{"compound": "a-In–Ga–Zn–O with cation ratio In:Ga:Zn = 1:2:1", "system": "O atom (neighbours Ga at 1.82 Å (which has 4 O), Ga at 1.87 Å (4 O), In at 2.27 Å (6 O); 2.66 Å from the defect) at an O vacancy (charge +2; the missing O was bonded to 2 Ga and 1 Zn; nearest metals Ga at 2.5 Å, Zn at 2.7 Å, Ga at 2.7 Å, Ga at 2.9 Å and Ga at 3.1 Å), 1 eV broadening, energy scale calibrated to ZnO's measured peak", "method": "r2SCAN with half a core hole", "remark": "not checked against measurements; a learned potential made the glass", "peak absorption cross section at the oxygen K edge (1st peak out of 2) [Mb]": 1.13, "cross section at the 2nd of 2 maxima in the O K-edge NEXAFS [Mb]": 1.09}
{"compound": "(0001) face of α-quartz (SiO2), originally adsorbate-free and capped by Si-O-Si bridges, with 0.7 × 10¹⁴ O atoms/cm² each replaced by 2 Cl", "system": "reaction O(surface) + 2 HCl(g) → 2 Cl(surface) + H2O(g), 1.44 nm² cell", "method": "r2SCAN+rVV10", "remark": "not checked against measurements; a rebuilt layer, which a real surface needn't reach", "average reaction energy from zero to this coverage [eV]": 0.08}
{"compound": "reaction Cu(hfac)2(g) + 21/4 O3(g) → Cu(s) + 5/2 CF4(g) + 7/4 CO2(g) + 23/4 CO(g) + 21/4 O2(g) + 2 HF(g)", "system": "hfac: hexafluoroacetylacetonate", "method": "rev-vdW-DF2", "remark": "this method missed its lab check, putting depositions too far uphill", "ZPE-uncorrected reaction energy (electronic energies only) [eV]": -14.60, "reaction Gibbs energy at 200 °C with all gaseous species at partial pressures of 1 bar [eV]": -23.20, "reaction Gibbs energy at 300 °C with all gaseous species at partial pressures of 1 bar [eV]": -24.88, "reaction Gibbs energy at 400 °C with all gaseous species at partial pressures of 1 bar [eV]": -26.53}
{"compound": "CH3C(CH)NC(CH2)NC(CH2)CH3* dissociating to CH3C(CH)NC(CH2)NC(CH2)CH2* + H* on Al/Cu-terminated η2-CuAl(001) (b < c < a)", "method": "rev-vdW-DF2", "remark": "this method missed its lab check", "energy barrier for the surface reaction from the adsorbed initial state [eV]": 1.04}
{"compound": "the reaction IrCl3* + Si* → IrCl2* + SiCl* on Ir(111) precovered with 7.8 Si per nm²", "system": "1.03 nm² cell", "method": "RPBE//rev-vdW-DF2", "remark": "only an estimate, as no saddle converged; the clean surface's value is doubtful; the top lies below the separated reactants or products", "coverage-induced shift of the transition-state energy from its clean-surface value, both relative to the gas phase [eV]": -0.12}
{"compound": "a-In–Ga–Zn–O with cation ratio In:Ga:Zn = 2:1:3", "system": "O atom (bonded to 4 In and 1 Zn; to 3 In and 1 Zn without the defect; 3.46 Å from the defect) at an O vacancy holding one H (charge -1; as H on metal; the missing O was bonded to 2 In and 2 Zn; nearest metals In at 1.4 Å, In at 2.3 Å, Zn at 2.4 Å, Zn at 3.1 Å and Zn at 3.1 Å)", "method": "DFT (r2SCAN)", "remark": "such values missed their lab check; a learned potential made the glass; it may ionize in a larger cell; metals trap two of the electrons, and in HSE06 such forms are almost never as stable as charge +1", "¹⁷O quadrupole coupling C_Q (eQV_zz/h) [MHz]": 2.10, "quadrupole asymmetry parameter η": 0.56}
{"compound": "amorphous In-Ga-Zn oxide (In:Ga:Zn = 5:1:6)", "system": "O atom (of a hydroxyl; neighbours Zn at 2.03 Å (which has 4 O), In at 2.28 Å (5 O), In at 2.28 Å (5 O); H at 0.986 Å; 0.99 Å from the defect) at an O vacancy holding two H (charge 0; as one H on metal and a hydroxyl; the missing O was bonded to 2 In and 1 Ga; nearest metals Ga at 1.9 Å, In at 2.3 Å, In at 2.5 Å, Zn at 3.2 Å and Zn at 3.8 Å)", "method": "r2SCAN ΔSCF", "remark": "a learned potential made the glass; it may ionize in a larger cell", "O 1s core-level binding energy shift relative to the O average in the defect-free film [eV]": 1.20}
{"compound": "reaction Ni(dmap)* → Ni* + dmap* on Al-terminated Ni2Al3(10-11)", "system": "dmap: 1-dimethylamino-2-propoxide", "method": "harmonic transition-state theory on rev-vdW-DF2", "remark": "this method missed its lab check on barriers; an earlier saddle may be higher", "lg(k_fwd/s⁻¹) at 200 °C": 4.0, "lg(k_fwd/s⁻¹) at 300 °C": 5.5, "lg(k_fwd/s⁻¹) at 400 °C": 6.5, "log10 of the reverse reaction rate per site in s⁻¹ at unit coverages and 300 °C": 7.5}